Computed values

## β-Si3N4(0001) with 6.0 NH2 and 6.0 NH per nm², band of the symmetric N-H stretch of hydrogen-bonded NH2 bonded to Si (one mode per cell) at the reacting site after the step Ru(chd)(CO)3 → Ru(chd)(CO)2* + CO (chd = 1,3-cyclohexadiene), 1.5 nm² cell
r2SCAN+rVV10 results
remark: the product may have lower forms
mean length of the bonds involved in the stretch: 1.008 Å
longitudinal Cartesian force constant between the bonded atoms: 42.9 eV/Å²
H···N/O H-bond length: 2.20 Å

## α-cristobalite SiO2(101) with 4.9 single silanols per nm², band of the O-H stretch of weakly hydrogen-bonded OH bonded to Si (one mode per cell) at the reacting site before the step O-MoCl4* + SiH4 → O-MoHCl3* + SiH3Cl (earlier: MoCl5 binds at O-H and loses Cl as HCl), 1.6 nm² cell
GGA-PBEsol results
mean length of the bonds involved in the stretch: 0.984 Å